First-principles data

compound; case; theory; remark; shortest edge of the pseudocubic cell [Å]; middle edge of the pseudocubic cell [Å]; longest edge of the pseudocubic cell [Å]
monoclinic (P21/c) ZrO2 with Lu on 6.25% of the cation sites and Ta on 6.25% of the cation sites; stress-free, one quasi-random Zr28Lu2Ta2O64 cell; DFT-LDA; not checked against measurements; 5.083; 5.180; 5.236
tetragonal (P42/nmc) ZrO2 with Ge on 6.25% of the cation sites and uncompensated vacancies on 3.12% of the O sites; stress-free, one quasi-random Zr30Ge2O62 cell; DFT-LDA; not checked against measurements; 5.034; 5.035; 5.104
P42/nmc tetragonal ZrO2, Ca on 3.12% of cation sites, compensating O vacancies on 1.56% of O sites; epitaxially strained to the (001) plane of the polar phase at -1% biaxial strain, in its own lowest-energy orientation, single Zr31CaO63 SQS; r2SCAN meta-GGA; not checked against measurements; 5.025; 5.120; 5.235
antipolar Pbca phase of HfO2 with In and Ta substituted on 6.25% and 6.25% of the cation sites, respectively; fully relaxed Hf28In2Ta2O64 supercell, one special quasi-random structure; r²SCAN+rVV10; not checked against measurements; 4.989; 5.048; 5.216